DFT results

SiO2(101) (α-cristobalite, 4.9 single silanols/nm²), band of the Si-O stretch of OH bonded to Si (mixed with the motion of the slab's own bonds; bend of OH bonded to Si; 7 modes per cell) at the reacting site after the step O-H* + RuCpEt(CO)2 → O-Ru(C5H5)(CO)2* + C2H6, 1.6 nm² cell
functional: DFT (PBEsol)
remark: the product may have lower forms
average bond length for the stretching mode: 1.638 Å